First-principles data

Calculations on a Ga atom (neighbours O at 1.82, 1.83, 1.88 and 1.89 Å; nearest metal Zn at 2.85 Å; 3.8 Å from the defect) at interstitial H (charge +1; as a hydroxyl; nearest metals Ga at 2.3 Å, Zn at 2.6 Å, Zn at 2.6 Å, Ga at 3.0 Å and Zn at 3.3 Å) in non-crystalline Ga-Zn oxide of metal composition Ga:Zn = 2:1 with r2SCAN (remark: such values missed their lab check; a learned potential made the glass) yield a ⁷¹Ga QCC (C_Q) of 14.4 MHz and a quadrupolar asymmetry of 0.79.
Calculations on a Ga atom (bonded to 6 O; to 4 O without the defect; 3.91 Å from the defect) at an O vacancy (charge +2; the missing O was bonded to 3 Ga; nearest metals Ga at 1.6 Å, Ga at 2.5 Å, Ga at 2.7 Å, Ga at 3.2 Å and Ga at 3.3 Å) in Ga2O3 in the amorphous state with r2SCAN (remark: such values missed their lab check; a learned potential made the glass) yield a ⁷¹Ga QCC (C_Q) of 14.4 MHz and a quadrupolar asymmetry of 0.69.
With HSE06 on r2SCAN geometries, we obtain for a Ga atom (bonded to 5 O at 1.82 to 2.17 Å) in non-crystalline In-Ga oxide of metal composition In:Ga = 1:5 (pristine structure from quench run 7) (remark: such values missed their lab check; a learned potential made the glass) a ⁷¹Ga QCC (C_Q) of 13.2 MHz.
Calculations on a Ga atom (bonded to 4 O; 2.39 Å from the defect) at interstitial H (charge +1; as a hydroxyl; nearest metals Ga at 2.4 Å, Zn at 2.5 Å, Ga at 2.8 Å, Zn at 2.9 Å and Ga at 3.1 Å) in amorphous multicomponent oxide with In, Ga and Zn cations in a mole ratio of 3:2:1 with r2SCAN (remark: such values missed their lab check; a learned potential made the glass) yield a ⁷¹Ga QCC (C_Q) of -15.7 MHz and a quadrupolar asymmetry of 0.89.
With r2SCAN, we obtain for a Ga atom (bonded to 4 O at 1.82 to 1.89 Å) (the higher in coupling of 2 such) in amorphous In-Ga-Zn oxide (In:Ga:Zn = 1:4:1) (defect-free, quenched sample 3) (remark: such values missed their lab check; a learned potential made the glass) a ⁷¹Ga QCC (C_Q) of 21.2 MHz and a quadrupolar asymmetry of 0.69.
Calculations on a Ga atom (with a share of the trapped electrons; neighbours O at 1.83, 1.94 and 1.94 Å; nearest metal Ga at 2.41 Å; 3.44 Å from the defect) at interstitial H (charge -1; as a hydroxyl; nearest metals Ga at 2.3 Å, Zn at 2.6 Å, Zn at 2.7 Å, Ga at 2.7 Å and Ga at 3.4 Å) in non-crystalline Ga-Zn oxide of metal composition Ga:Zn = 1:5 with r2SCAN (remark: such values missed their lab check; a learned potential made the glass; metals trap two of the electrons, and in HSE06 such forms are almost never as stable as charge +1) yield a ⁷¹Ga QCC (C_Q) of 27.9 MHz and a quadrupolar asymmetry of 0.50.
Calculations on a Ga atom (bonded to 4 O at 1.79 to 1.86 Å) in non-crystalline In-Ga oxide of metal composition In:Ga = 1:1 (pristine structure from quench run 7) with HSE06 on r2SCAN geometries (remark: such values missed their lab check; a learned potential made the glass) yield a ⁷¹Ga QCC (C_Q) of 19.4 MHz.
With r2SCAN, we obtain for a Ga atom (bonded to 4 O at 1.84 to 1.87 Å) in amorphous multicomponent oxide with In, Ga and Zn cations in a mole ratio of 2:3:1 (pristine structure from quench run 3) (remark: such values missed their lab check; a learned potential made the glass) a ⁷¹Ga QCC (C_Q) of -13.3 MHz and a quadrupolar asymmetry of 0.70.
Calculations on a Ga atom (bonded to 4 O; 3.14 Å from the defect) at an O vacancy holding one H (charge -1; as H on metal; the missing O was bonded to 1 Ga and 2 Zn; nearest metals Zn at 1.4 Å, Ga at 1.6 Å, Zn at 2.3 Å, Zn at 3.2 Å and Zn at 3.3 Å) in non-crystalline Ga-Zn oxide of metal composition Ga:Zn = 1:2 with r2SCAN (remark: such values missed their lab check; a learned potential made the glass; metals trap two of the electrons, and in HSE06 such forms are almost never as stable as charge +1; the sign means little, as η is near 1) yield a ⁷¹Ga QCC (C_Q) of 25.6 MHz and a quadrupolar asymmetry of 0.91.
With LAK on r2SCAN geometries, we obtain for a Ga atom (bonded to 4 O; 2.94 Å from the defect) at an O vacancy holding one H (charge -1; as H on metal; the missing O was bonded to 1 In, 1 Ga and 1 Zn; nearest metals Zn at 1.7 Å, In at 1.9 Å, Ga at 2.3 Å, Ga at 2.6 Å and Ga at 3.1 Å) in InGaZnO4 in the amorphous state (remark: such values missed their lab check; a learned potential made the glass; it may ionize in a larger cell; metals trap two of the electrons, and in HSE06 such forms are almost never as stable as charge +1) a ⁷¹Ga QCC (C_Q) of -13.4 MHz.
With r2SCAN, we obtain for a Ga atom (bonded to 4 O; 3.92 Å from the defect) at interstitial H (charge +1; as a hydroxyl; nearest metals Zn at 2.3 Å, Zn at 2.4 Å, Zn at 2.5 Å, Zn at 2.6 Å and In at 2.8 Å) in amorphous multicomponent oxide with In, Ga and Zn cations in a mole ratio of 1:3:6 (remark: such values missed their lab check; a learned potential made the glass; includes a lasting rearrangement of the glass; the sign means little, as η is near 1) a ⁷¹Ga QCC (C_Q) of 14.9 MHz and a quadrupolar asymmetry of 0.97.
With LAK on r2SCAN geometries, we obtain for a Ga atom (bonded to 4 O; 2.38 Å from the defect) at interstitial H (charge -1; as a hydroxyl; nearest metals Ga at 2.4 Å, In at 2.7 Å, In at 2.7 Å, In at 2.9 Å and In at 3.1 Å) in amorphous In-Ga-Zn oxide (In:Ga:Zn = 4:1:1) (remark: such values missed their lab check; a learned potential made the glass; metals trap two of the electrons, and in HSE06 such forms are almost never as stable as charge +1; includes a lasting rearrangement of the glass) a ⁷¹Ga QCC (C_Q) of 14.8 MHz.